r2SCAN+U gives Cs₃Mo₁₂O₃₆(AsO₄) (I23) a B0 of 19 GPa.

r2SCAN meta-GGA predicts that the (101) surface of Sc4Zr2Cu8Be12Zn3 (I4/mmm) has an E_surf of 2.05 J m-2.